Simulation summary

monoclinic KLuW, $\mathrm{V_{O}}$ (q = 0) defect (site 2 of 4), cell size N$_{atoms}$ = 24 by DFT (PBEsol) -> calculated widest gap in the density of states around E$_{F}$ 2.368 eV, calculated gap between the highest occupied and lowest unoccupied levels 0.103 eV